Simulation summary

At the GGA-PBEsol level, Zn2MnMg3O6 [P3m1] (P3m1 ordering, 25% unlike pairs) (remark: not the ground state) shows a DOS within ~0.4 eV of EF of 0.045 states/eV per atom, a spin polarization near EF of 61.92 % and a highest spin moment of any atom of 3.813 μ_B. According to LDA, W4K3O12 [Im-3m] (at a pressure of 16 GPa) (remark: doubtful) has a DOS within ~0.4 eV of EF of 0.157 states/eV per atom. According to GGA-PBEsol, Fe2CuSr3O6 [P4/mmm] has a DOS within ~0.4 eV of EF of 0.409 states/eV per atom, a spin polarization near EF of -60.02 % and a highest spin moment of any atom of 2.663 μ_B. According to BLYP, TaTi2VO8 [Pmmm] (on the lattice of TaTi2NbO8) has a DOS within ~0.4 eV of EF of 0.402 states/eV per atom, a spin polarization near EF of 66.49 % and a highest spin moment of any atom of 1.519 μ_B. In the lab, FeAs (Pnma) shows an ordered moment of 0.5 μB (MnP type, for Fe, double helix magnetic order). At the rev-vdW-DF2 level, MnP-type FeAs [Pnma] shows a DOS within ~0.4 eV of EF of 0.650 states/eV per atom and a highest spin moment of any atom of 0.984 μ_B. At the optB88-vdW level, AlB2As3 [P-6m2] shows a DOS within ~0.4 eV of EF of 0.265 states/eV per atom. At the GGA-PBEsol level, Cr2Ta [P63/mmc] (at a pressure of 20 GPa) shows a DOS within ~0.4 eV of EF of 0.914 states/eV per atom. According to r²SCAN, Sn6AgAu5 [P-3m1] has a DOS within ~0.4 eV of EF of 0.328 states/eV per atom. According to WC, Si3CGe2 [Cm] (biaxially strained by +1% in the (010) plane) has a DOS within ~0.4 eV of EF of 0.150 states/eV per atom. According to GGA-PBE, Pt7TiSi5Ge3 [Pm] (under uniaxial strain of +2.25% in the [100] direction, other dimensions fixed) has a DOS within ~0.4 eV of EF of 0.419 states/eV per atom. As measured, unstrained MnS2 (Pa-3) has an ordered moment of 5 μB (for Mn, 4.2 K). At the GGA-PBEsol level, MnS2 [Fd-3m] (-0.75% uniaxial strain along [111]) shows a DOS within ~0.4 eV of EF of 0.400 states/eV per atom, a spin polarization near EF of -9.24 %, a highest spin moment of any atom of 2.621 μ_B, a strain energy of 0.198 meV per atom and a uniaxial tensile stress (negative in compression) of -0.478 GPa. At the LAK level, SnWS2Te2 [Imm2] shows a DOS within ~0.4 eV of EF of 0.359 states/eV per atom. At the LDA level, NiCo2FeSi8 [P4/mmm] (at a pressure of 4 GPa) shows a DOS within ~0.4 eV of EF of 0.363 states/eV per atom. According to r²SCAN, Ni3Pd3Co2Ge8 [Pm] (+1.6% biaxial strain in (100), no Poisson relaxation) has a DOS within ~0.4 eV of EF of 0.362 states/eV per atom. At the GGA-PBE level, Sc2Mo4Al3C3 [Cmcm] (+1.6% biaxial strain in the (001) plane, other dimensions held) shows a DOS within ~0.4 eV of EF of 0.604 states/eV per atom, a strain energy of 7.185 meV per atom and a mean in-plane stress σ∥ (positive = tensile) of 5.281 GPa. According to GGA-PBE, CoRh [Fd-3m] has a DOS within ~0.4 eV of EF of 1.362 states/eV per atom, a spin polarization near EF of -35.23 %, a highest spin moment of any atom of 1.887 μ_B and a ΔE vs. R-3m order of -4.809 meV per atom.